First-principles data

Q: What does LDA give for V2SSe2 [P-3m1] (at 1 GPa)?
A: The magnetic moment is 0.68 Bohr magnetons per atom.

Q: What does MS2 give for a free-standing 2D crystal of GeCrTe3?
A: The magnetic moment is 0.60 Bohr magnetons per atom.